- sulfur occupying aluminum sites at a Σ7 (321)/[-111] symmetrical tilt boundary in RuAl with the CsCl structure, solute coverage 1.0 atoms/nm²: r2SCAN + Landauer transport (remark: this method missed its lab check on pure metals' clean boundaries; may not be converged) RA_doped − RA_clean -0.090 fΩ m², area-normalized resistance 1.03 fΩ m², mean reflection coefficient for electrons 58.4 %, specific Landauer conductance (per unit area) 0.5682 ×10¹⁵ S/m²
- CsCl-type NiAl Σ3 (112)[1-10] symmetric tilt boundary with Si replacing Al, solute coverage 1.24 atoms/nm²: PBEsol + Landauer transport (remark: the same calculation in r2SCAN missed its lab check on pure metals' clean boundaries; may not be converged) RA_doped − RA_clean 0.024 fΩ m², area-normalized resistance 0.304 fΩ m², mean reflection coefficient for electrons 24.2 %, specific Landauer conductance (per unit area) 0.7964 ×10¹⁵ S/m²